DD-PBE0 on HSE06 geometries gives Fe on a lattice site (Fe(Si)) in silicon-I (charge +1, spin 3/2, about Cs symmetry, nucleus: Fe with 4 Si at 2.36 to 2.43 Å, part of the defect and with the most spin) (remark: transition-metal guests' couplings missed their lab check; not fully relaxed; may be spin-contaminated; not a gapped ground state in this method; sensitive to the k-mesh; the orbital term is left out, and may be large) an A_iso(⁵⁷Fe) of -3.58 MHz and an axial component T of the ⁵⁷Fe hyperfine tensor (A∥ = a_iso + 2T) of 5.63 MHz.
PBEsol on HSE06 geometries gives Fe incorporated on the Hf sublattice (Fe(Hf)) in monoclinic hafnium oxide (space group P21/c) (charge +2, spin 3, about C1 symmetry, nucleus: Fe with 6 O at 1.80 to 2.21 Å, part of the defect and with the most spin) (remark: transition-metal guests' couplings missed their lab check; a lower, rearranged state exists; not a gapped ground state in this method; the orbital term is left out, and may be large) an A_iso(⁵⁷Fe) of -7.90 MHz and an axial component T of the ⁵⁷Fe hyperfine tensor (A∥ = a_iso + 2T) of 2.51 MHz.
DD-PBE0 on HSE06 geometries predicts that Fe on Si's site in 4H-SiC (space group P63mc) (4H polytype, charge +2, spin 1, on the hexagonal site of Si, about C3v symmetry, nucleus: Fe with 4 C at 1.91 Å, part of the defect and with the most spin) (remark: transition-metal guests' couplings missed their lab check; may be spin-contaminated; the orbital term is left out, and may be large) has an A_iso(⁵⁷Fe) of -8.40 MHz and an axial component T of the ⁵⁷Fe hyperfine tensor (A∥ = a_iso + 2T) of 0.02 MHz.
HSE06 gives Fe on Zr's site in monoclinic ZrO2 (space group P21/c) (charge +2, spin 3, about C1 symmetry, nucleus: Fe with 6 O at 1.80 to 2.21 Å, part of the defect and with the most spin) (remark: transition-metal guests' couplings missed their lab check; the orbital term is left out, and may be large) an A_iso(⁵⁷Fe) of -8.62 MHz and an axial component T of the ⁵⁷Fe hyperfine tensor (A∥ = a_iso + 2T) of 2.24 MHz.
HSE06 gives Fe incorporated on the Si sublattice (Fe(Si)) in α-quartz silica (charge -2, spin 2, about C2 symmetry, nucleus: Fe with 4 O at 1.95 Å, part of the defect and with the most spin) (remark: transition-metal guests' couplings missed their lab check; the orbital term is left out, and may be large) an A_iso(⁵⁷Fe) of -19.7 MHz and an axial component T of the ⁵⁷Fe hyperfine tensor (A∥ = a_iso + 2T) of 5.99 MHz.
HSE06 predicts that Fe incorporated on the Al sublattice (Fe(Al)) in alpha-alumina (charge +1, spin 1, about C1 symmetry, nucleus: Fe with 6 O at 1.84 to 1.92 Å, part of the defect and with the most spin) (remark: transition-metal guests' couplings missed their lab check; the orbital term is left out, and may be large) has an A_iso(⁵⁷Fe) of -14.5 MHz and an axial component T of the ⁵⁷Fe hyperfine tensor (A∥ = a_iso + 2T) of 12.8 MHz.
r²SCAN on HSE06 geometries predicts that Fe incorporated on the Hf sublattice (Fe(Hf)) in HZO (space group Pc) (polar orthorhombic phase, Hf and Zr in alternate (001) planes, charge +2, spin 2, about C1 symmetry, nucleus: Fe with 6 O at 1.79 to 1.94 Å, part of the defect and with the most spin) (remark: transition-metal guests' couplings missed their lab check; a lower, rearranged state exists; the ground state is unsure; the orbital term is left out, and may be large) has an A_iso(⁵⁷Fe) of -10.2 MHz and an axial component T of the ⁵⁷Fe hyperfine tensor (A∥ = a_iso + 2T) of -0.54 MHz.
HSE06 gives Fe incorporated on the Ga sublattice (Fe(Ga)) in wurtzite gallium nitride (space group P63mc) (charge 0, spin 5/2, about C3v symmetry, nucleus: Fe with 4 N at 1.96 to 1.97 Å, part of the defect and with the most spin) (remark: transition-metal guests' couplings missed their lab check; the orbital term is left out, and may be large) an A_iso(⁵⁷Fe) of -15.5 MHz and an axial component T of the ⁵⁷Fe hyperfine tensor (A∥ = a_iso + 2T) of 0.04 MHz.